crystal  space group  system  functional  volume [Å³/atom]
K2TaSBr5  I4mm  -  PBEsol  30
NiCu6  C2/m  -1.5% uniaxial strain along [010]  SevenNet-l3i5 (machine-learned potential)  12